Calculated properties

Within DFT (r2SCAN), cobalt at the Σ9 (114)[1-10] symmetric tilt grain boundary in bcc tungsten (1 solute atom per 0.85 nm²) (remark: only its sign was checked against measurements) is found to have a Rice-Wang change in work of separation per solute atom, solute left in its as-cleaved position (negative if embrittling) of -0.26 eV and a change in work of separation per unit area (solute left in its as-cleaved position) of -0.05 J/m2.

Within DFT (r2SCAN), S at the Σ17 (530)[001] symmetrical tilt grain boundary in body-centred cubic Mo (1 solute atom per 0.87 nm²) (remark: only its sign was checked against measurements) is found to have a free-surface minus interface segregation energy per solute atom (Rice-Wang, negative = embrittling), with the most stable site on either fracture surface of -2.32 eV and a ΔW_sep per unit area with the solute on its preferred fracture surface, at the most stable site of -0.43 J/m2.

P substituting for Si at the coincidence interface of tetragonal MoSi2(110) with Si-terminated 3C-SiC(111) (1 solute per 0.71 nm², 4:9 surface unit cell match, twist angle 0.1°, SiC strain -2% and -2.3%) was studied in DFT (r2SCAN) (remark: this method missed its lab check; an idealized interface, with no sites tried inside the SiC), where its free-surface minus interface segregation energy per solute atom (Rice-Wang, negative = embrittling), with the solute on the MoSi2 fracture surface equals 0.24 eV and its segregation-induced change in W_sep per unit area (solute staying on the MoSi2 fracture surface) equals 0.05 J/m2.

Within DFT (r2SCAN), Sb substituting for Si at the Σ3 (112)[1-10] symmetric tilt boundary in fluorite CoSi2 (1 solute atom per 1.04 nm²) (remark: not checked against measurements; the fracture surfaces are metastable) is found to have a free-surface minus interface segregation energy per solute atom (Rice-Wang, negative = embrittling), with the most stable site on either fracture surface of -1.79 eV, a ΔW_sep per unit area with the solute on its preferred fracture surface, at the most stable site of -0.28 J/m2 and an E(solute at its most stable site on either fracture surface) − E(solute substituted in bulk CoSi2) of -2.47 eV.

Ti solute at a Σ27 [1-10](115) symmetric tilt GB in FCC Cu (1 solute atom per 1.00 nm²) was studied in DFT (r2SCAN) (remark: only its sign was checked against measurements), where its free-surface minus interface segregation energy per solute atom (Rice-Wang, negative = embrittling), with the most stable site on either fracture surface equals 0.25 eV and its ΔW_sep per unit area with the solute on its preferred fracture surface, at the most stable site equals 0.04 J/m2.

S at the coincidence interface of Cu(111) with N-terminated wurtzite AlN(000-1) (one solute atom per 0.72 nm², matched at 13:9 surface cells, rotated by 13.9°, AlN strained by -2.2% and -2.2%) was studied in DFT-PBEsol (remark: the same calculation in r2SCAN missed its lab check; an idealized interface, with no sites tried inside the AlN; the fracture surfaces are metastable; the conductor would break within itself first), where its Rice-Wang ΔW_sep per solute, solute retained on the cleaved Cu surface (< 0 embrittling) equals -1.87 eV.

interstitial B at the coincidence interface of tetragonal MoSi2(110) with N-terminated TiN(111) (one solute atom per 0.71 nm², matched at 4:9 surface cells, rotated by 0.1°, TiN strained by 0.9% and 0.6%) was studied in DFT-PBEsol (remark: the same calculation in r2SCAN missed its lab check; an idealized interface, with no sites tried inside the TiN; the fracture surfaces are metastable), where its free-surface minus interface segregation energy per solute atom (Rice-Wang, negative = embrittling), with the solute on the TiN fracture surface equals -1.44 eV.

Within DFT (r2SCAN), O at the Mo(110)/TaN(0001) coincidence interface with Ta-terminated WC-type TaN (1 solute per 1.05 nm², 15:14 surface unit cell match, twist angle 0.4°, TaN strain 1.4% and -0.7%) (remark: this method missed its lab check; an idealized interface, with no sites tried inside the TaN; the host has moments that may be an artifact) is found to have a free-surface minus interface segregation energy per solute atom (Rice-Wang, negative = embrittling), with the solute on the TaN fracture surface of -2.90 eV and a segregation-induced change in W_sep per unit area (solute staying on the TaN fracture surface) of -0.44 J/m2.